Au4Ga2Sn (R-3m), 119Sn Mössbauer effect
functional: r²SCAN
chemical isomer shift of tin relative to SnO2 or CaSnO3: 1.99 mm/s
Sn quadrupole splitting: 0.40 mm/s
zz component of the Sn electric-field-gradient tensor in its principal axis system: -4.80 ×10²¹ V/m²
η_Q(Sn): 0.00

ZrTi3C2S2 (P3m1)
functional: r²SCAN
formation enthalpy: -1.43 eV/atom

zinc nitride fluoride (Zn2NF) (Pna21)
functional: r²SCAN
bulk modulus K: 43 GPa

InVBr3 (Pnma)
functional: r²SCAN+U+rVV10
conduction-band effective mass: 0.53 m₀

LiRhSe2 (P-3m1)
functional: HSE
computed E_g (direct): 1.55 eV
computed fundamental gap including spin–orbit effects: 1.27 eV

La3AgZn2 (P4/mmm)
functional: r²SCAN
450 nm reflectance: 59 %
550 nm reflectance: 58 %
633 nm reflectance: 59 %
650 nm reflectance: 60 %

MgPd14In (P4/mmm)
functional: r²SCAN
computed band gap: 0.00 eV

CuTe3 (R-3m)
functional: r²SCAN+rVV10
interband ε_2 at 3 eV: 2.9
interband ε_2 at 5 eV: 3.5